| Formula | Space group | System | Functional | Quadrupole coupling eQVzz/h of ⁹¹Zr [MHz] | Net spin on the atom (in its Voronoi cell) [electrons] |
|---|---|---|---|---|---|
| monoclinic ZrO2 | P2_1/c | (N_O + N_O) complex, charge +3, spin 1/2, on the O site with 3 Zr at a mean 2.09 Å and the O site with 3 Zr at a mean 2.09 Å, about C1 symmetry, nucleus: Zr with 6 O at 2.04 to 2.26 Å and 1 N at 2.49 Å, 2.49 Å from the atom with the most spin | PBEsol on HSE06 geometries | -50.9 | 0.026 |